Calculated properties

Calculations on a neutral N-site vacancy (VN) (site 2 of 8) in ordered Ge2Sn0.5Si0.5N4 (space group P1) (28-atom cell, μi = μi(pure element)) with PBE yield a formation energy E_f of 2.03 eV.
With LAK, we obtain for an ordered Sr0.5Ca0.5Te(110) slab (space group P4/mmm) (12.9 Å thick layer) (remark: doubtful: it includes the strain energy of another functional's geometry) a surface formation energy of 0.31 J m-2.
Calculations on molybdenum with PBE yield an electronic density of states near the Fermi level (within about 0.2 eV) of 0.606 states/eV per atom and an average electron speed at the Fermi level of 8.262 10⁵ m/s.
Calculations on a neutral Ba-on-Mo antisite defect (BaMo) in cubic perovskite MoBaO3 (space group Pm-3m) (35-atom cell, μi = μi(pure element)) with PET-MAD-S 1.6 (machine-learned potential) yield a formation energy E_f of 1.37 eV.
With r²SCAN+rVV10, we obtain for WC-type molybdenum monophosphide an electronic density of states near the Fermi level (within about 0.2 eV) of 0.376 states/eV per atom and an average electron speed at the Fermi level of 6.367 10⁵ m/s.
With MACE-MPA-0 (machine-learned potential), we obtain for Al2YLaO6 (space group P4/mmm) an energy of mixing ΔE_mix (reference states: LaAlO3 and YAlO3, both in space group Pm-3m) of 2.918 meV atom⁻¹.
With PBE, we obtain for ordered Hg0.5Zn0.5S0.5Se0.5 (space group R3m) (remark: doubtful: the gap is so narrow that the bands may be inverted) a hole effective mass (harmonic mean over directions) of 0.090 m_0.
Calculations on MoZrP2 (space group P-6m2) with PET-OMAD-S (machine-learned potential) yield a V/N of 15.9 A^3/atom.
With rev-vdW-DF2, we obtain for NiCoBr4 (space group C2/m) a heat of formation of -0.54 eV per atom.
With PBE, we obtain for a MoVO2(10-10) slab (space group P-3m1) (4.7 Å thick layer) (remark: doubtful: the cells may differ in a second way, such as a distortion that only some of them made, so their differences needn't come from the stated change) a surface formation energy of -0.33 J m-2.
Calculations on a Hf3CN2(001) slab (space group Immm) (9.6 Å thick layer) with PBEsol yield an electronic density of states near the Fermi level (within about 0.2 eV) of 0.439 states/eV per atom.
With vdW-DF-cx, we obtain for a (11-20)-oriented film of PtCo (~8 Å thick ({110} of the parent cubic lattice), outermost Co replaced by Ir) a total magnetic moment per atom of 0.82 Bohr magnetons per atom.